DFT results

Task: estimate the HSE06+D3(BJ) result for a Bi substitutional on Te (6-fold site) in triclinic As2Te3 (space group P-1, No. 2) (1 in 21).
Answer: energy of substitution 0.86 eV